YSc3B8 (space group #191), point defect C(i)^0, relative to the pure elements, supercell of 24 atoms / PBEsol / E_form 2.56 eV
Na2Li2TeSe (space group #160), point defect V(Se)^0, relative to the pure elements, supercell of 24 atoms / SevenNet-l3i5 (machine-learned potential) / E_form 2.94 eV
InSb3Te6, point defect Te(Sb)^0 (site 1 of 3) in a sheet, relative to the pure elements, supercell of 20 atoms / PBE+D3 (remark: doubtful: it includes the strain energy of another functional's geometry) / E_form 0.79 eV
Ba2TaSnO6 (space group #123), point defect V(Ba)^0 (site 2 of 3), relative to the pure elements, supercell of 40 atoms / r²SCAN+rVV10+SOC (remark: doubtful: it includes the strain energy of another functional's geometry) / E_form 2.60 eV
SnGe2SeTe2 (space group #156), point defect Sn(Ge)^0 (6-fold site), relative to the pure elements, supercell of 24 atoms / PBE (remark: doubtful) / E_form -0.28 eV
body-centered cubic V, point defect H(i)^0, relative to the pure elements, supercell of 32 atoms / PBE / E_form -0.36 eV
NaMnP (space group #129), point defect Li(i)^0, relative to the pure elements, supercell of 24 atoms / PBEsol / E_form 1.11 eV
LiBeAs (space group P4/nmm), neutral Li vacancy, 48-atom cell, from the pure elements / optB88-vdW (remark: doubtful: it includes the strain energy of another functional's geometry) / E_form 1.47 eV
YSc3AlN5 (space group #160), point defect V(N)^0 (site 3 of 5), relative to the pure elements, supercell of 30 atoms / AM05 (remark: doubtful: it includes the strain energy of another functional's geometry) / E_form 3.09 eV
InGa2AlP4 (space group Amm2), neutral P-on-In antisite, 32-atom cell, from the pure elements / MACE-MPA-0 (machine-learned potential) / E_form 1.56 eV
Ta2V (space group #139), point defect Va(Ta)^0, supercell size: 27 atoms, chemical potential limit: Ta-rich / PBEsol / E_form 3.30 eV
Co2NiSi6 (space group #12), point defect V(Co)^0, relative to the pure elements, supercell of 36 atoms / r2SCAN / E_form 2.61 eV
Mg3ZnO4 (space group #166), point defect O(i)^0, relative to the pure elements, supercell of 32 atoms / PBE+D3(BJ) (remark: doubtful: it includes the strain energy of another functional's geometry) / E_form 2.17 eV
BaB6 (space group #166), point defect C(i)^0, in-plane strain: +3% biaxial, plane: (111), cell size: 28 atoms, μ_Ba at the Ba-rich limit / revPBE (remark: doubtful: it includes the strain energy of another functional's geometry) / E_form 3.51 eV
Ti2SiGe (space group P2/m), neutral Si-on-Ti antisite, under +1.5% of biaxial strain in the (001) plane (on the ordered crystal's own axes), 24-atom cell, from the pure elements / PBEsol / E_form 1.47 eV
Sn2SiGeC4 (space group #115), point defect Ge(Si)^0, relative to the pure elements, supercell of 32 atoms / rVV10 (remark: doubtful: it includes the strain energy of another functional's geometry) / E_form 1.23 eV